First-principles data

| Crystal | Space group | System | Method | Result |
|---|---|---|---|---|
| Sn11C | P3m1 | - | HSEsol | V/N 30.9 Å3/atom |
| MoN | P63/mmc | +1% uniaxial strain along [0001] | LDA (VWN) | DOS near E_F (about ±0.2 eV) 0.390 states/eV per atom |